monoclinic Ru4PtNi [#6], Amm2 configuration by optPBE-vdW => calculated bandgap energy 0.00 eV